First-principles data

| Formula | Space group | System | Method | Calculated smallest direct gap [eV] | experiment |
|---|---|---|---|---|---|
| trigonal Pb5MgSe3Te3 | No. 156 | (11-20)-plane biaxial strain: -3% | r2SCAN | 0.814 | - |
| hexagonal lead telluride (PbTe) | No. 194 | - | HSE12s | 0.446 | PbTe (rocksalt, Fm-3m): smallest direct gap 0.32 eV (300 K) |
| trigonal francium hafnium fluoride (Fr2HfF6) | No. 164 | - | PBEsol | 6.937 | - |
| Sr2Nb2O7 | Cmc21 | -1.5% biaxial strain in the (001) plane | r2SCAN | 3.619 | unstrained Sr2Nb2O7 (layered perovskite, Cmc21): band gap 4.0 eV |
| CO2 | R-3c | - | HSE06+D3(BJ) | 8.565 | - |
| LiH3NI | P21 | - | LDA | 3.839 | - |
| rhombohedral sodium indium bismuth bromide (Na2InBiBr6) | No. 146 | - | LDA | 2.229 | - |
| monoclinic C20H18 | No. 5 | - | B1WC | 4.244 | - |